DFT results

We ran r2SCAN+D3(BJ)-ATM on Ca substituting for Ba in BaSi2 [P4332] (1 in 16) and found that its substitution energy E_sub is 0.31 eV. When the Cs4RuO4 (001) surface [I4/m] (slab thickness = 5.9 Å) is calculated with r2SCAN meta-GGA (remark: not the ground state), the VBM depth below vacuum is 1.97 eV. When Co substituting for B in wurtzite BP [P63mc] (1 in 24) is calculated with r2SCAN meta-GGA, the a is 3.191 Å, the c is 5.359 Å, the average of the 4 shortest interatomic distances from the doping site is 2.085 Å and the per-atom volume change ΔV/V_0 is 1.200 %. We ran r2SCAN meta-GGA on the Hf3Rh2NiGa3 (10-10) surface [P-62m] (slab thickness = 12.3 Å) and found that its surface formation energy is 2.20 J/m². We ran DFT (PBEsol) on HfZrAsP [P-3m1] and found that its density of electronic states g(E) within roughly 0.4 eV on either side of the Fermi level is 0.257 states/eV per atom. When Sr2CoCuP2 [P-6m2] is calculated with r2SCAN meta-GGA (remark: doubtful), the net spin moment is 0.23 μ_B/atom. When nickel trialuminide [Pmmm] is calculated with r2SCAN meta-GGA, the a is 2.766 Å, the b lattice parameter is 3.601 Å and the c is 5.529 Å. When substitutional In on the Sn site (In_Sn) in YZnSn [P6_3/mmc] (1 out of 12) is calculated with r2SCAN+SOC, the density of electronic states g(E) within roughly 0.4 eV on either side of the Fermi level is 0.158 states/eV per atom. When neutral O in an interstitial position (O_i) in Hf3Ta2NbC6 [P-1] (24-atom supercell, elemental reference states) is calculated with DFT (PBEsol), the formation enthalpy is 1.84 eV. When substitutional Au on the Ta site (Au_Ta) (site 1 of 2) in SrTa4O11 [P6_322] (1 out of 8) is calculated with MACE-MPA-0+D3(BJ) (machine-learned potential), the substitution energy E_sub is 12.18 eV. We ran HSE06 hybrid DFT on Ag2HPS4 [P1] and found that its calculated largest gap near E_F is 2.973 eV and its calculated highest occupied to lowest unoccupied eigenvalue gap is 2.973 eV. When substitutional Ni on the Ru site (Ni_Ru) in YRuIrB2 [I-4m2] (1 out of 5) is calculated with r2SCAN meta-GGA, the a is 3.858 Å, the c is 9.440 Å, the average of the 4 shortest interatomic distances from the doping site is 2.150 Å and the per-atom volume change ΔV/V_0 is -2.417 %. When CsKPH [P3m1] is calculated with r2SCAN meta-GGA, the volume is 31.7 Å³/atom. We ran MACE-MPA-0 (machine-learned potential) on substitutional Fe on the Si site (Fe_Si) (next to 8 Mo and 2 Si) in pentamolybdenum trisilicide [C2/c] (1 out of 12) and found that its substitution energy E_sub is 0.81 eV. When neutral interstitial La (La_i) in LaY4 [R-3m] (Y-rich case, periodic cell with 35 atoms) is calculated with DFT (PBEsol), the formation enthalpy is 1.90 eV. We ran HSE06 hybrid DFT on the YZrCo2 (110) surface [P4/mmm] (slab thickness = 9.0 Å) and found that its workfunction is 3.70 eV.